| compound | case | functional | remark | result |
|---|---|---|---|---|
| regular Si-N bond close to the interface between nitrided SiO$_{2}$ and polar-face 4H-SiC | 0.3 Å into the amorphous SiO2 from interface 1, the Si face, (0001), of 4H-SiC against nitrided SiO2, total charge 0, reaction: Si-N + NH3 → Si-NH2 + H-N | HISS + transition-state theory with a kT/h prefactor | one path at one site in one model; more than one step, with one saddle converged; not checked against measurements | log10 of the zero-point-corrected forward rate per second (at 125 °C) -29.2; log10 of the zero-point-corrected forward rate per second (at 400 °C) -11.8; log10 of the zero-point-corrected reverse rate per second (at 125 °C) 1.3; log10 of the zero-point-corrected reverse rate per second (at 400 °C) 6.3 |
| threefold-coordinated Si atom with one dangling bond and three Si neighbours, near the interface between SiO$_{2}$ and Si(001) | 0.7 Å into the Si from interface 2, total charge 0, reaction: Si-H → bare Si + H in a nearby bond | r²SCAN + transition-state theory with a kT/h prefactor | one path at one site in one model; the same calculation in HSE06 missed its lab check | log10 of the zero-point-corrected forward rate per second (at 125 °C) -14.7; log10 of the zero-point-corrected forward rate per second (at 400 °C) -3.2 |